Simulation summary

Cs3Ag2Br [P4/mmm] by rev-vdW-DF2 => heat of formation -0.64 eV/atom
ZnHg2S3 [Cc] by PBE0 => calculated energy band gap 1.80 eV